Calculated properties

r²SCAN with HSE06 band edges predicts that a substitutional arsenic impurity at the silicon site in zircon-type ZrSiO₄ (remark: the host's gap may be too narrow; this method missed its lab check) has a (1+/1-) CTL above the VBM of 4.24 eV and a (1+/1-) CTL below the CBM of 2.21 eV.

r2SCAN predicts that the tin–vacancy complex (Sn_Ga–Vac_O) in InGaZnO₄ (IGZO) (P2/m) (cation-ordered structure, O site coordinated by 1 Ga + 3 In, average distance 2.15 Å, total magnetic moment 0 μB for q = +3 and 1 μB for q = +2, metastable configuration for q = +2) (remark: one charge is never the lowest (negative U); the pair isn't bound at some charges; this method missed its lab check) has a (3+/2+) CTL above the VBM of 0.59 eV and a (3+/2+) CTL below the CBM of 1.20 eV.

DD-RSH-CAM predicts that chromium on a lattice site in Ge (germanium) (remark: an unsure finite-size correction; spin-orbit coupling matters here, and is left out; less sure for a partly filled d or f shell; this method missed its lab check) has a (0/1-) CTL above the VBM of 0.23 eV and a (0/1-) CTL below the CBM of 0.48 eV. Experiment gives Ge (Fd-3m) a defect level above the valence band of 0.12 eV (for Cr, 300 K, acceptor) and a defect level above the valence band of 0.048 eV (single crystal, for Cr, substitutional, acceptor, 0/-, Poole-Frenkel corrected, DLTS).

HSE06 gives interstitial Os in diamond cubic Si (Fd-3m) (in its lowest form at each charge) a (2+/1+) CTL above the VBM of 0.02 eV, a pressure coefficient of ε(+2/+1) − EV of -3 meV/GPa and a pressure dependence of the (+2/+1) level depth below EC, d(EC − ET)/dP of -15 meV/GPa.